Sc on Hf's site in monoclinic HfO2 (space group P21/c) (charge -1) was studied in DFT (r2SCAN), where its q_Bader(Hf) for one atom 3.6 Å from the defect center equals 2.64 e and its q_Bader(O) for one atom 3.6 Å from the defect center equals -1.29 e. Si on Hf's site next to a vacancy of O in HfZrO4 (space group Pc) (polar orthorhombic phase, Hf and Zr in alternate (001) planes, charge -2, on the O site with 2 Hf at 2.04 to 2.13 Å and 1 Zr at 2.17 Å, atom: Hf with 6 O at 2.05 to 2.42 Å and 1 Si at 2.89 Å, 2.1 Å from the defect) was studied in DFT (r2SCAN), where its net Bader charge on Hf in the ground state equals 2.47 e and its defect-induced change in the Bader charge on hafnium equals -0.19 e. single Hf adatom on a free-standing h-BN monolayer containing a single N vacancy (where it lands from above) was studied in r2SCAN+rVV10, where its Bader charge on the Hf atom equals 0.91 e, its Hf magnetic moment (Hirshfeld) equals 0.64 μ_B, its net magnetic moment (spin) equals 1 μ_B and its nearest-neighbor Hf–B distance equals 2.26 Å. Within r2SCAN on r2SCAN+rVV10 geometries, a Hf atom (bonded to 4 I, and to O of the surface) of intact adsorbed HfI4 on SiO2(101) (α-cristobalite, single SiOH: 4.9 nm⁻²) (coverage 0.61 per nm²) is found to have a Hf Bader charge (ground state) of 2.06 e, a final-state Bader charge of Hf, including the core-hole charge of 1.83 e and a Bader electrons gained by the adsorbate upon core-hole creation (overestimates the charge transfer) of 0.11. A Hf atom (in Br3Hf; bonded to 3 Br, and to 4 N of the surface) of the adsorbed product of the step N-H* + HfBr4 → N-HfBr3* + HBr on (0001) surface of β-Si3N4 with NH2 and NH coverages of 6.0 and 6.0 nm⁻² (coverage 0.67 per nm²) was studied in r2SCAN on r2SCAN+rVV10 geometries (remark: the product may have lower forms; less sure, as electrons probably drifted into a level that the hole pulls down), where its final-state Bader charge of Hf, including the core-hole charge equals 2.32 e and its Bader electrons gained by the adsorbate upon core-hole creation (overestimates the charge transfer) equals 0.55.